Simulation summary

Q: What does r²SCAN+rVV10 give for rhombohedral CuAlO2 (01-12) on a trigonal CaMg2Bi2 (0001) substrate?
A: The work of separation is 0.77 J/m², the shortest distance across is 2.05 Å and the interface dipole is -0.14 eV.

Q: What does r²SCAN+rVV10 give for C15 YNi2 (110) on a cubic AlAs (110) substrate (remark: this method failed a lab check: work of separation)?
A: The work of separation is 2.46 J/m².

Q: What does r²SCAN+rVV10 give for P42/mnm NiF2(101) on P63/mmc MoS2(0001)?
A: The work of separation is 0.38 J/m², the shortest distance across is 2.90 Å and the interface dipole is 0.39 eV.

Task: estimate the r²SCAN+rVV10 result for Ir (111) on a rutile-type GeO2 (110) substrate (remark: this method failed a lab check: a work of adhesion's change between two substrates).
Answer: work of separation 1.25 J/m², work of adhesion (at most twice the metal's surface energy) 1.25 J/m² and contact angle 125 degrees

Task: estimate the r²SCAN+rVV10 result for Pmc21 AlInN2(010) [wurtzite (10-10)] on I41/amd TaBO4(100).
Answer: work of separation 1.02 J/m², shortest distance across 1.94 Å and interface dipole -1.16 eV

Q: What does r²SCAN+rVV10 give for R32 Ga7Te10(01-12) on F-43m BeS(110)?
A: The work of separation is 0.29 J/m², the shortest distance across is 2.45 Å and the interface dipole is 0.07 eV.

Task: estimate the r²SCAN+rVV10 result for cubic LaN (100) on a tetragonal CuGaS2 (101) substrate.
Answer: work of separation 1.03 J/m², shortest distance across 1.90 Å and interface dipole -1.70 eV

Q: What does r²SCAN+rVV10 give for P63/mcm Nb5N6(0001) on Pm-3m YbIn(111)?
A: The work of separation is 2.84 J/m², the shortest distance across is 2.40 Å and the contact potential is 0.90 eV.